DFT results

GGA-PBE gives Co4AlSiO8 in F-43m (-2.4% uniaxial strain along [111]) a DOS within ~0.4 eV of EF of 0.590 states/eV per atom, a spin polarisation near the Fermi level of -87.06 %, a maximum site-projected spin moment of 2.613 μB, an energy difference ΔE with respect to the unstrained lattice of 3.382 meV atom⁻¹ and a uniaxial stress (tension positive) of -4.743 GPa. revTPSS predicts that ordered Ta₀.₅Nb₀.₅W in C2/m (C2/m-type order, 44% pairs of dissimilar atoms) has a DOS within ~0.4 eV of EF of 0.713 states/eV per atom. rev-vdW-DF2 predicts that Ga₂BiI in P3m1 has a DOS within ~0.4 eV of EF of 0.332 states/eV per atom. GGA-PBEsol gives CoNi₃Si₈ in Pmmm (+3.6% uniaxial strain parallel to [001]) (remark: doubtful: the k-mesh, or the interpolation on it, may be too coarse) a DOS within ~0.4 eV of EF of 0.208 states/eV per atom. GGA-PBEsol gives RuPtAg₂Al₈ in C2 (lattice fixed to that of RuPtCu₂Al₈) a DOS within ~0.4 eV of EF of 0.425 states/eV per atom. GGA-PBE predicts that Cu₆MnO₈ in R-3m has a DOS within ~0.4 eV of EF of 0.512 states/eV per atom and a spin polarisation near the Fermi level of 4.61 %. rVV10 gives Sn₇Si₅ in P3m1 (+2.4% uniaxial strain parallel to [11-20]) (remark: doubtful: the k-mesh, or the interpolation on it, may be too coarse) a DOS within ~0.4 eV of EF of 0.195 states/eV per atom. revTPSS gives HfZrSi₃Ge in Cm (lattice fixed to that of HfTiSi₃Ge) a DOS within ~0.4 eV of EF of 0.265 states/eV per atom. r²SCAN gives Ti₃MoSi₂C₆ in C2 (-1% biaxial strain parallel to (001)) a DOS within ~0.4 eV of EF of 0.423 states/eV per atom, an energy difference ΔE with respect to the unstrained lattice of 1.637 meV atom⁻¹ and a mean biaxial stress (tension positive) of -2.215 GPa. r²SCAN gives ordered Ta₀.₅Nb₀.₅N in Cm a DOS within ~0.4 eV of EF of 0.506 states/eV per atom. optB86b-vdW predicts that LaPbAlNbO₆ in P4/nmm has a DOS within ~0.4 eV of EF of 0.259 states/eV per atom. GGA-PBEsol gives Ti4Nb3Al9 in P4/mmm (-3% biaxial strain in the (001) plane) a DOS within ~0.4 eV of EF of 0.633 states/eV per atom and a mean biaxial stress (tension positive) of -7.017 GPa.